1. tetragonal Ge3 In1 Mg4 Sr2 (space group P-4m2), neutral germanium vacancy (4-fold site), 30-atom cell, μi = μi(pure element): r²SCAN+D3(BJ) defect formation energy 1.41 eV
2. tetragonal Nb1 O4 Ti1 (space group I41md), (110) slab, thickness t = 9.4 Å: SevenNet-l3i5 (machine-learned potential) specific surface energy 0.75 J/m²
3. monoclinic ordered In0.5Al0.5N (space group Cm), nitrogen-site silicon (site 2 of 6), 1-in-16 replacement: r2SCAN a-axis lattice constant 10.90 angstrom, b-axis lattice constant 6.652 angstrom, lattice constant c 7.980 angstrom, average nearest-neighbor distance at the 4-coordinate dopant site 2.334 angstrom, per-atom volume change ΔV/V0 4.490 %
4. monoclinic Ga4 In2 S3 Te3 (space group Cm): HSE06+D3(BJ) calculated energy band gap 1.89 eV
5. tetragonal Ga3 Ir1 La1 (space group I4mm): SCAN+rVV10 electronic density of states near the Fermi level (within about 0.2 eV) 0.548 states/eV per atom
6. triclinic K2 Pb1 S1 Se1 (space group P-1), neutral sulfur vacancy, 30-atom cell, μi = μi(pure element): SevenNet-0+D3(BJ) (machine-learned potential) (remark: doubtful: it relaxed to a cell whose proportions differ from the given one's by over 8%) defect formation energy 1.51 eV
7. AgAuS2 (space group C2/m), neutral Au vacancy, 36-atom cell: r2SCAN mean outward relaxation of the nearest neighbours around the defect 0.226 angstrom, maximum displacement of a host atom from its unrelaxed position 0.619 angstrom
8. hexagonal YGaO3 (space group P63cm), yttrium-site cadmium (site 1 of 2), 1-in-6 replacement: TASK calculated widest gap in the density of states around EF 4.196 eV, calculated energy gap between occupied and unoccupied states 0.000 eV
9. monoclinic Bi2 O2 Sr2 Te3 (space group C2/m), (010) slab, thickness t = 4.2 Å: r²SCAN+D4 ionization potential 5.04 eV
10. B1 scandium nitride: PBEsol electronic density of states near the Fermi level (within about 0.4 eV) 0.037 states/eV per atom
11. monoclinic Pt3 Rh8 (space group C2/m), neutral rhodium vacancy (site 2 of 4), 33-site supercell, μ_Rh at the Rh-rich limit: HSE06 (remark: doubtful: it includes the strain energy of another functional's geometry) defect formation energy 1.42 eV
12. tetragonal N1 Nb1 O2 Sr1 (space group P4mm), strontium-site lanthanum, 1-in-8 replacement: optB88-vdW (remark: doubtful: it includes the strain energy of another functional's geometry) substitution energy -0.69 eV
13. Sc2Co6B (space group Fm-3m), neutral Sc vacancy, 36-atom cell, from the pure elements: r2SCAN (remark: doubtful: the cells may be in different spin or electronic states, so their differences needn't come from the stated change) defect formation energy 1.02 eV
14. hexagonal Fe1 Pd3 (space group P63/mmc): r²SCAN+rVV10 electronic density of states near the Fermi level (within about 0.4 eV) 0.651 states/eV per atom, spin polarisation of the electronic states near the Fermi level -39.83 %, maximum atom-resolved spin moment 3.572 Bohr magnetons; vs lab value: Fe1 Pd3 (Cu3Au type, Pm-3m): ordered moment = 2.72 μB (for Fe, ordered state)
15. orthorhombic B2 Co5 P1 (space group Fmmm), cobalt-site ruthenium (4-fold site), 1-in-20 replacement: HSE06 (remark: doubtful: the cells may be in different spin or electronic states, so their differences needn't come from the stated change) total magnetization of the cell 22.91 Bohr magnetons
16. tetragonal Al2 Sc2 Zn1 (space group P4/mbm): PBEsol heat of formation -0.40 eV atom⁻¹
17. trigonal ordered In0.875Al0.125N (space group P3m1), neutral nitrogen vacancy (site 1 of 8), 48 atoms per supercell: MS-PBEl (remark: doubtful: the moment doesn't fit the electron count, so bands are partly filled on this k-mesh) total magnetization of the cell 0.750 Bohr magnetons, maximum atom-resolved spin moment 0.068 Bohr magnetons
18. triclinic Nb5 S2 (space group P-1), neutral niobium vacancy (4-fold site), 28-site supercell, μ_S at the S-rich limit: r²SCAN+D3(BJ) defect formation energy 0.63 eV
19. monoclinic Ir1 La1 O4 (space group P21/c), (001) slab, thickness t = 7.4 Å: r2SCAN ⟨dNN⟩ 1.996 angstrom, slab thickness between the outermost nuclei 6.448 angstrom, shortest interatomic distance 1.852 angstrom
20. ZrTiSe2Te2 (space group P3m1): r²SCAN+D3(BJ) a-axis lattice constant 3.774 angstrom, lattice constant c 12.87 angstrom
21. PdAuIn2 (space group Fm-3m), (110) surface, 4.7 Å film: PBEsol workfunction 4.49 eV
22. K2H2Co3V2O10 (space group C2/m), N substituting for O (site 4 of 4), 1 in 20: HSE06 (remark: doubtful: the cell isn't fully relaxed) electronic density of states near the Fermi level (within about 0.4 eV) 0.000 states/eV per atom, total magnetization of the cell 17 Bohr magnetons, maximum atom-resolved spin moment 2.696 Bohr magnetons
23. orthorhombic Bi1 Pd8 Sb3 Sr4 (space group Fmm2): r2SCAN heat of formation -0.78 eV atom⁻¹
24. hexagonal Mo1 N3 Ta2 (space group P-6m2): r²SCAN+rVV10 electronic density of states near the Fermi level (within about 0.2 eV) 0.383 states/eV per atom